Task: estimate the HSE12+SOC result for hexagonal intermetallic LaScGa4 [No. 191].
Answer: atomic volume 20 Å3/atom